Crystal & Symmetry & Case & Functional & Remark & Result \\
\hline
AlGa$_2$O$_6$Sc & R3 & Cd on the Ga site (site 2 of 2), 1 in every 8 substituted & GGA-PBEsol & doubtful & cell spin magnetic moment 0.999 μ_B \\
Lu3GaO6 & R-3 & Pb substituting for Ga (site 2 of 2), 1 in 4 & GGA-PBEsol & - & cell spin magnetic moment 0.996 μ_B; maximum site-projected spin moment 0.149 μ_B \\
CCsNS & Pnma & B on the C site, doped with 12.5% boron & GGA-PBEsol & - & cell spin magnetic moment 1 μ_B; maximum site-projected spin moment 0.352 μ_B \\
orthorhombic lanthanum tantalate & - & N on the O site (site 1 of 4), doped with 6.25% nitrogen & GGA-PBE & - & cell spin magnetic moment 1 μ_B \\
W3MoS7Se & P3m1 & Sb substituting for Se, 1 in 4 & GGA-PBE & doubtful: the moment doesn't fit the electron count, so bands are partly filled on this k-mesh & cell spin magnetic moment 0.618 μ_B; maximum site-projected spin moment 0.150 μ_B \\
Cs2Rb2Cl3Br & Pmm2 & Te substituting for Cl (next to 4 Br, 2 Cl, 4 Cs and 4 Rb), under +0.8% of biaxial strain in the (100) plane ({110} on the underlying tetragonal axes), 8.33% Te & PBE+D4 & - & cell spin magnetic moment 1 μ_B; maximum site-projected spin moment 0.913 μ_B \\
AlAsInSb & Pmm2 & neutral Sb vacancy defect, 32 atoms per supercell & GGA-PBE & - & cell spin magnetic moment 0.998 μ_B; maximum site-projected spin moment 0.049 μ_B \\
ordered W$_{0.5}$Mo$_{0.5}$O$_3$ & P2$_1$/m & N on the O site (site 2 of 6), doped with 4.17% nitrogen & rev-vdW-DF2 & - & cell spin magnetic moment 0.997 μ_B; maximum site-projected spin moment 0.431 μ_B \\
ordered Hf$_{0.75}$Zr$_{0.25}$O$_2$ & P$\bar{4}$2m & neutral Hf vacancy defect (site 2 of 2), 24 atoms per supercell & SCAN & - & cell spin magnetic moment 4 μ_B; maximum site-projected spin moment 0.680 μ_B \\
ordered AlP$_{0.5}$As$_{0.5}$ & R3m & neutral Al vacancy defect (next to 1 As and 3 P), 28 atoms per supercell & GGA-PBE & doubtful: the moment doesn't fit the electron count, so bands are partly filled on this k-mesh & cell spin magnetic moment 2.789 μ_B; maximum site-projected spin moment 0.197 μ_B \\
Ga$_3$Hf$_3$Ti$_2$ & P6$_3$/mcm & neutral Hf-on-Ti antisite, 32 atoms per supercell & GGA-PBEsol & doubtful & cell spin magnetic moment 2.363 μ_B; maximum site-projected spin moment 0.252 μ_B \\
cesium zirconium iodide & Fm$\bar{3}$m & Ta on the Zr site, 1 in every 4 substituted & GGA-PBEsol & - & cell spin magnetic moment 1.001 μ_B; maximum site-projected spin moment 0.616 μ_B \\